First-principles data

amorphous Si54La46 oxynitride with 40% N by HSE06 hybrid DFT (remark: a learned potential made the glass) => calculated energy gap including band tails 4.106 eV
glassy ZnSnO3, v_{O} center, site-averaged by HSE06 hybrid DFT (remark: this method failed its lab check; a learned potential made the glass) => Hubbard correlation energy U_eff of the center with charge +1 -0.53 eV
a-Hf0.7La0.3O0.74N0.74 by r2SCAN+rVV10 (remark: a learned potential made the glass) => electronic dielectric constant εel 5.88, static dielectric constant (electronic + ionic) 26.9
non-crystalline nickel-hafnium (78 at.% Ni and 22 at.% Hf) by r2SCAN meta-GGA (remark: a learned potential made the glass; some cells are partly ordered) => mass density 11.2 g/cm³
glassy Hf-Lu-Y-O (cation ratio Hf:Lu:Y = 53:30:17) by r2SCAN meta-GGA (remark: a learned potential made the glass) => total dielectric constant (electronic + ionic) 18.043
glassy Hf-La-Si-Ti-O (cation ratio Hf:La:Si:Ti = 36:26:26:12) by r2SCAN+rVV10 (remark: a learned potential made the glass) => mass density 6.17 g/cm³
glassy Si-Ca-O (cation ratio Si:Ca = 66:34) by r2SCAN+rVV10 (remark: a learned potential made the glass; this method failed its lab check; its conductivities tend to be low) => Allen–Feldman thermal conductivity κAF at room temperature 0.817 W/(m·K), thermal diffusivity at room temperature 0.418 mm²/s
amorphous Si62Mg38 oxide by r2SCAN+rVV10 (remark: a learned potential made the glass) => mass density 2.573 g/cm³, modulus of elasticity in tension 84.370 GPa, average cation coordination 4.241, mean bond distance 1.786 angstrom, formation energy relative to the pure elements -2.973 eV/atom